Calculated properties

| crystal | system | method | remark | calculated band gap at Γ of the host cell before the molecule is added [eV] | calculated E_g(Γ) of the cell in the reactant complex [eV] | calculated band gap E_g of the simulation cell (Γ point, product) [eV] |
|---|---|---|---|---|---|---|
| TiSi₂O₆ (amorphous) | reaction Si-O + NH3 → Si-NH2 + H-O of one molecule with one Si-O bond, at one 1.66 Å bond of the attacked SiO4 unit, selected for low transition-state energy, the leaving O bridging 1 Si and 1 Ti at an angle of 142° | PBE0-D3(BJ) on r²SCAN+rVV10 geometries | a learned potential made the glass | 5.79 | 5.84 | 5.55 |